First-principles data

formula  symmetry  system  method  remark  result
CuPt-ordered GaAs0.5P0.5  -  P on the Ga site, on the 3a site, fractional coordinates 0, 0, 0  r²SCAN with HSE06 band edges  -  emission bandwidth at 300 K for electron capture by a center of charge +2 0.29 eV
cubic Y2O3  Ia-3  F on O's site next to a vacancy of Y  hybrid DFT (HSE06)  -  binding energy (Fermi energy at mid-gap, > 0 is attractive) 1.49 eV; binding energy (Fermi energy at the conduction band edge, > 0 is attractive) 0.35 eV; binding energy (neutral pair from neutral constituents, > 0 is attractive) 4.14 eV
Cs2PtH6  Fm-3m  (110) surface, ending in 2 H over Cs2PtH2  DFT (r2SCAN)  -  energy of filled surface states above the top of the valence band 0.29 eV; directionally averaged tensile surface stress 0.1 N/m
Ga5Ni  I4/mcm  (101) slab, top layer half a plane of Ga, then Ga  DFT (r2SCAN)  -  work function 4.39 eV
ordered Mg0.4Cd0.6Te0.2S0.8  I-4m2  Al dopant on a Mg site  r²SCAN+rVV10 with HSE06 band edges  -  (+/0) defect level above the top of the valence band 1.73 eV; donor ionization energy (+/0) 0.04 eV
Mg2Ti3O8  P63mc  Al on Mg's site, site 2b at 1/3 2/3 0.39, in the growth that favours it most  r²SCAN with HSE06 band edges  further charges may be stable  energy of defect formation with the Fermi level at the gap centre -1.70 eV
Ba4Sn3O10  I4/mmm  (001) surface, ending in O over Ba, from the bulk band edges  DFT (r2SCAN)  -  E_vac − E_CBM 1.87 eV
usovite (Al2MgCaBa2F14)  -  (310) slab, top layer 3 F, then 2 F, from the bulk band edges  hybrid DFT (HSE06)  -  E_vac − E_CBM 0.58 eV
BeO  -  N migration by the vacancy mechanism, wurtzite, on O's site, paired with a vacancy of O, charge +1  RPA+ on HSE06's orbitals  this method missed its lab check  hopping barrier within the (0 0 1) plane 2.55 eV
ordered GeTe0.75Se0.25  R3m  Te vacancy defect  r²SCAN+rVV10 with HSE06 band edges  further charges may be stable  (0/2-) defect level above the top of the valence band 0.01 eV; (0/2-) defect level below the bottom of the conduction band 0.47 eV
ordered Mg0.25Cd0.25Zn0.5Te  I-42m  Cd vacancy defect  hybrid DFT (HSE06)  -  acceptor ionization energy (0/-) 0.67 eV; (0/-) defect level below the bottom of the conduction band 1.57 eV; (-/2-) defect level above the top of the valence band 0.73 eV; (-/2-) defect level below the bottom of the conduction band 1.51 eV
Cu1.125Ag1.875PS4  Pmn21  randomly mixed alloy  DFT (r2SCAN)  -  formation energy from the elements -0.29 eV per atom